DFT results

Al5NAsP2Sb (space group Cm) was studied in AM05 (remark: doubtful: it includes the strain energy of another functional's geometry), where its mixing enthalpy with respect to Cm Al5NAs3Sb and Cm Al5NP3Sb equals 5.570 meV atom⁻¹.